optB86b-vdW on r2SCAN geometries run on hafnium diboride (HfB2) in P6/mmm, vacancy-mediated W diffusion, on Hf's site, paired with a vacancy of Hf, rich limits set by the pure elements or spontaneous vacancies, ignoring other compounds (remark: the same calculation in r2SCAN missed its lab check; may not be converged with the cell's size; a lower path may be missing; diffusion in real samples may be far faster) finished: diffusion activation energy at the equilibrium vacancy concentration under Hf-rich conditions = 11.09 eV, diffusion activation energy at the equilibrium vacancy concentration under B-rich conditions = 7.96 eV
r2SCAN+rVV10 run on hydroxylated α-Al2O3(0001) surface with 15.3 nm⁻² of bridging OH, reaction O-H* + Al(OMe)3 → O-Al(OMe)2* + MeOH (first ligand exchange), 1.37 nm² cell (remark: not checked against measurements) finished: adsorption energy E_ads of the reactant (negative = exothermic) = -2.72 eV, net energy change from isolated reactants to isolated products = -1.48 eV, reaction energy ΔE at the best site sampled, with reactants and products at infinite separation = -2.02 eV, energy of the adsorbed products relative to the separated reactants, prior to desorption = -2.66 eV, ΔE_des (gaseous product) = 1.18 eV
r2SCAN+rVV10//rev-vdW-DF2 run on reaction Co(tmeda)Cl2(g) + 2 HCOOH(g) → Co(s) + CH3N(CH3)CHCHN(CH3)CH3(g) + 2 CO2(g) + 2 H2(g) + 2 HCl(g), tmeda: tetramethylethylenediamine (remark: this method missed its lab check, putting depositions too far uphill) finished: reaction energy (electronic) = 2.83 eV, ΔG at 200 °C with each gas at 1 bar = -0.27 eV, ΔG at 300 °C with each gas at 1 bar = -0.78 eV, ΔG at 400 °C with each gas at 1 bar = -1.29 eV
r2SCAN on HSE06 geometries run on hafnium zirconate (HfZrO4) in Pc, complex of Ta incorporated on the Hf sublattice and La incorporated on the Zr sublattice, polar orthorhombic phase, Hf and Zr in alternate (001) planes, charge -1, spin 1/2, about C1 symmetry, nucleus: Ta with 7 O at 1.93 to 2.30 Å, part of the defect and with the most spin finished: Voronoi spin population of the atom = 0.639 electrons
DD-RSH-CAM run on GaAl3P4 in P-43m, Na incorporated on the Al sublattice, an ordered alloy (remark: a charge may not be stable) finished: most positive thermodynamically stable charge state = 3 e
r2SCAN+rVV10 run on otherwise H-covered Si(110), band of the bend of SiH bonded to three Si (2 modes per cell) beside the reacting site before the step H2O(g) → OH* + H* (at two bonded surface atoms (bare Si and bare Si)), 1.3 nm² cell finished: harmonic band position averaged over modes with intensities as weights = 626 cm⁻¹, harmonic frequency with H replaced by D = 469 cm⁻¹
r2SCAN+rVV10 run on β-Si3N4(0001) with 6.0 NH2 and 6.0 NH per nm², reaction N-H* + As(NMe2)3 → N-As(NMe2)2* + HNMe2 (first ligand exchange), 1.50 nm² cell finished: TS bond length of the new H-N bond = 1.12 Å, TS bond length of the new As-N bond = 2.44 Å, saddle-point distance R(N···H) of the bond broken in the reaction = 1.56 Å, saddle-point distance R(As···N) of the bond broken in the reaction = 2.07 Å
LC-ωPBE-D3(BJ)/SMD//B3LYP-D4 run on Si–Ge oxidation reaction between HO2⁻ and the SiF3–Ge(GeH3)3 molecular cluster model of SiGe in aqueous solution, 3 further explicit waters, etchant at 1 mol/L, multistep oxidation (remark: this method missed its lab check; no saddle was found, so a constrained structure stands in for it) finished: ΔG_TS1 relative to the sum of the isolated reactants (Si–O bond making, T = 25 °C) = 28.0 kJ mol⁻¹